Computed values

- Li₃ScNp₂Se₆ (lithium scandium neptunium selenide) (space group C2/m, no. 12), Mössbauer hyperfine parameters of 237Np: r2SCAN meta-GGA isomer shift against NpAl2 (Np) 22 mm/s
- Li₂Mg₃NpS₆ (lithium magnesium neptunium sulfide) (space group C2/m, no. 12), Mössbauer hyperfine parameters of 237Np: r2SCAN meta-GGA isomer shift against NpAl2 (Np) -4 mm/s
- RbZnNpS3 (space group Cmcm), 237Np Mössbauer spectrum: r²SCAN+rVV10 isomer shift against NpAl2 (Np) 23 mm/s
- NpAs₂ (neptunium arsenide) (space group P4/nmm, no. 129), Mössbauer hyperfine parameters of 237Np: r2SCAN meta-GGA isomer shift against NpAl2 (Np) 4 mm/s
- AcNpHfO₆ (actinium neptunium hafnium oxide) (space group P3̄1c, no. 163), Mössbauer hyperfine parameters of 237Np: r2SCAN meta-GGA isomer shift against NpAl2 (Np) -37 mm/s
- Cs₂NpV₃F₁₂ (cesium neptunium vanadium fluoride) (space group C2/m, no. 12), Mössbauer hyperfine parameters of 237Np: r2SCAN meta-GGA isomer shift against NpAl2 (Np) 38 mm/s
- K₂CeNpN₄ (potassium cerium neptunium nitride) (space group P2/m, no. 10), Mössbauer hyperfine parameters of 237Np: r2SCAN meta-GGA isomer shift against NpAl2 (Np) -44 mm/s
- NpAmO₃ (neptunium americium oxide) (space group Pnma, no. 62), Mössbauer hyperfine parameters of 237Np: r2SCAN meta-GGA isomer shift against NpAl2 (Np) -2 mm/s
- GeNaNpO₅ (space group C2/c, no. 15), Mössbauer hyperfine parameters of 237Np: r2SCAN meta-GGA isomer shift against NpAl2 (Np) -38 mm/s
- Na4Np3TiS8 (space group R-3m), 237Np Mössbauer spectrum: r2SCAN meta-GGA isomer shift against NpAl2 (Np) 18 mm/s
- Cs2RbNp3O12 (space group R-3m), 237Np Mössbauer spectrum: r2SCAN meta-GGA isomer shift against NpAl2 (Np) -80 mm/s, quadrupole coupling (Np) 221.70 mm/s, field gradient Vzz (Np) 113 ×10²¹ V/m², field gradient's asymmetry (Np) 0.13
- RbTlNpBr₆ (rubidium thallium neptunium bromide) (space group P3̄1c, no. 163), Mössbauer hyperfine parameters of 237Np: r2SCAN meta-GGA isomer shift against NpAl2 (Np) -2 mm/s